{"compound": "LiCuO", "space_group": "Cmcm", "method": "DFT-PBEsol", "density [g/cm³]": 3.829, "mean distance to the nearest neighbour [Å]": 1.833, "lattice constant a [Å]": 3.391, "lattice constant b [Å]": 9.153, "lattice constant c [Å]": 4.834, "shortest distance from Cu to another atom [Å]": 1.825}
{"compound": "RuFe2Pt", "space_group": "P4/mmm", "system": "uniaxial strain ∥ [110]: -1.6%", "method": "PET-OMat-S (machine-learned potential)", "volume [Å³ per atom]": 13.1}
{"compound": "EuCo2Si2", "space_group": "I4/mmm", "system": "-1% equibiaxial strain in (001)", "method": "DFT-PBE", "volume [Å³ per atom]": 15.2}
{"compound": "BaTiGe", "space_group": "P4/nmm", "system": "+0.8% equibiaxial strain in (001)", "method": "SevenNet-l3i5 (machine-learned potential)", "energy relative to the unstrained cell [meV/atom]": 0.568, "mean in-plane stress, positive in tension [GPa]": 0.358}